At the LAK on r2SCAN geometries level, a Ga atom (bonded to 4 O; 3.93 Å from the defect) at an O vacancy holding two H (charge 0; as two H on metals; the missing O was bonded to 1 In, 1 Ga and 1 Zn; nearest metals Ga at 1.9 Å, Zn at 2.3 Å, In at 2.5 Å, Ga at 2.8 Å and Ga at 3.1 Å) in InGaZnO₄ with an amorphous structure (remark: such values missed their lab check; a learned potential made the glass; includes a lasting rearrangement of the glass) shows a NQCC C_Q for Ga-71 of -17.9 MHz.